* rock salt indium(III) nitride (Fm-3m): LDA+SOC total density of states (TDOS) at E_F 0.015 states/eV per atom
* Mg2Cd2Te3Se (C2), -1.5% biaxial strain in the (001) plane, other dimensions held: HSE06@PBE calculated smallest valence-to-conduction band gap at the same k-point 2.278 eV
* SnGeSeTe, sheet: rev-vdW-DF2 (remark: doubtful) electron affinity χ 3.53 eV
* In4SeS3 (P3m1): PBE0@PBE calculated smallest valence-to-conduction band gap at the same k-point 2.044 eV